formula  symmetry  case  theory  remark  net spin on the atom (in its Voronoi cell) [electrons]
HfO2  #29  La–Y defect pair (La_Hf–Y_Hf), charge -1, spin 1/2, about C1 symmetry, nucleus: La with 8 O at 2.29 to 3.08 Å, part of the defect, 2.29 Å from the atom with the most spin  PBEsol on HSE06 geometries  this charge is never the stable one; the electron may be partly the host's own  0.038